- reaction HfH2(g) + e⁻ → HfH⁺(g) + H⁻(g) + e⁻: r2SCAN-D4//ωB97X-D3(BJ) (remark: not checked against measurements) 0 K thermochemical limit for the reaction 9.08 eV